Computed values

1. α-quartz SiO2 (space group P3221), Al on Si's site next to S on O's site, charge 0, spin 1/2, about C1 symmetry, nucleus: S with 1 Si at 2.12 Å and 1 Al at 2.33 Å, part of the defect and with the most spin: DD-PBE0 on HSE06 geometries quadrupole coupling eQVzz/h of ³³S -40.2 MHz, net spin on the atom (in its Voronoi cell) 0.872 electrons
2. 2H-AlN, complex of Ge replacing Al and S replacing N, charge +1, spin 1/2, about Cs symmetry, nucleus: S with 3 Al at 2.23 to 2.27 Å and 1 Ge at 2.34 Å, part of the defect, 2.34 Å from the atom with the most spin: PBEsol on HSE06 geometries (remark: this charge is never the stable one) quadrupole coupling eQVzz/h of ³³S -6.31 MHz, net spin on the atom (in its Voronoi cell) -0.004 electrons
3. 4H-SiC (space group P63mc, no. 186), complex of S replacing C and an O interstitial defect, 4H polytype, charge +1, spin 1/2, on the quasi-cubic site of C, about C1 symmetry, nucleus: S with 4 Si at 2.17 to 2.30 Å, part of the defect, 5.59 Å from the atom with the most spin: PBEsol on HSE06 geometries (remark: this charge is never the stable one) quadrupole coupling eQVzz/h of ³³S 6.52 MHz, net spin on the atom (in its Voronoi cell) 0.001 electrons
4. baddeleyite-type HfO2, complex of S replacing O and a H interstitial defect, charge 0, spin 1/2, on the O site with 3 Hf at a mean 2.08 Å, about C1 symmetry, nucleus: S with 1 H at 1.84 Å and 3 Hf at 2.39 to 2.57 Å, part of the defect, 1.84 Å from the atom with the most spin: DD-PBE0 on HSE06 geometries (remark: this charge is never the stable one) quadrupole coupling eQVzz/h of ³³S -20.1 MHz, net spin on the atom (in its Voronoi cell) 0.313 electrons
5. diamond cubic Si, complex of substitutional S and substitutional Te, charge +1, spin 1/2, about Cs symmetry, nucleus: S with 3 Si at 2.29 to 2.31 Å, part of the defect, 2.31 Å from the atom with the most spin: r2SCAN on HSE06 geometries (remark: probably depends on the cell's size; sensitive to the k-mesh) quadrupole coupling eQVzz/h of ³³S 30.1 MHz, net spin on the atom (in its Voronoi cell) 0.025 electrons